First-principles data

Within WC, silver perrhenate (I4_1/a) (+3.6% biaxial strain in (100), no Poisson relaxation) is found to have a me* of 1.01 m0.
Within PBE, Pd2AuIn (Fm-3m) (at 2.5 GPa) is found to have a density of states within about 0.2 eV of the Fermi energy of 0.362 states/eV per atom and a ⟨vF⟩ of 9.364 10⁵ m/s.
Within PBEsol, Ga5AlP6 (Cm) is found to have a formation energy per atom of -0.44 eV per atom.
OsFeSr2O6 (Fm-3m) (-1.5% (111) biaxial strain) was studied in PBE (remark: doubtful), where its density of states within about 0.2 eV of the Fermi energy equals 0.708 states/eV per atom, its strain energy Es equals 9.096 meV per atom and its mean biaxial stress (tension positive) equals -4.134 GPa.